Calculations on a substitutional Cu impurity at the Pt site (Cu_Pt) in PtSi (platinum silicide) (Pnma) with RPBE (remark: not checked against measurements; the crystal distorts easily, so it may depend on the cell) yield a formation energy relative to the most stable Cu site in the extreme Pt-rich limit, where a native defect has zero formation energy of 0.81 eV, a formation energy relative to the most stable Cu site in the extreme Si-rich limit, where a native defect has zero formation energy of 0.00 eV and a formation energy above that of the most favorable Cu site, for chemical potentials at the middle of their allowed range of 0.24 eV.